DFT results

At the PBEsol level, the band of the symmetric Si-H stretch of SiH3 bonded to Ge (one mode per cell) at the reacting site after the step SiH4(g) → SiH3* + H* (at the two atoms of one dimer (bare Si and bare Ge)) on Si(001)-2×1 with all other surface sites capped by H (simulation cell of 2.4 nm²) (remark: not checked against measurements; the product may have lower forms; rough, from few k-points) shows an infrared intensity (per cell, summed over both in-plane directions) of 38 km/mol.
According to rev-vdW-DF2, the band of the bend of OH bonded to Si (mixed with the rock of CH3 bonded to N; 2 modes per cell) at the reacting site after the step O-H* + O-Hf(C5H5)(NMe2)2* → (O)2Hf(C5H5)(NMe2)* + HNMe2 (earlier: HfCp(NMe2)3 binds at O-H and loses NMe2 as HNMe2) on OH-terminated amorphous SiO2 (4.1 OH nm⁻²) (simulation cell of 1.5 nm²) (remark: not checked against measurements; one small patch, and a learned potential made the glass; the product may have lower forms) has an infrared intensity (per cell, field normal to the surface) of 51 km/mol.